Computed values

Compound; Space group; Functional; Volume [Å³/atom]
CaLa2Ti; P-3m1; PET-OMAD-S (machine-learned potential); 31